Simulation summary

Cr3Cu2S8Ta in #166
functional: HSE12
remark: not the ground state
magnetic moment: 0.6 μB per atom

MnSe in P-3m1, +2% biaxial strain in the (0001) plane, other dimensions held
functional: mTASK
magnetic moment: 0.0 μB per atom

Co4NiPd3 in #71
functional: GGA-PBEsol
magnetic moment: 1.1 μB per atom

BaTaCoO6 in P312
functional: HSE
magnetic moment: 0.2 μB per atom

Nb3NiO8 in Cm, on the lattice of V3NiO8
functional: HSE
remark: doubtful: a control may not isolate what it is meant to, or may not be quite as described
magnetic moment: 0.1 μB per atom

CrPt12Sn3 in #123
functional: GGA-PBEsol
magnetic moment: 0.2 μB per atom

La2Mn3Si4Zn in #115, moments aligned ferromagnetically
functional: GAM
magnetic moment: 0.9 μB per atom

Fe2Mn in #71
functional: GGA-PBEsol
remark: not the ground state; doubtful
magnetic moment: 0.6 μB per atom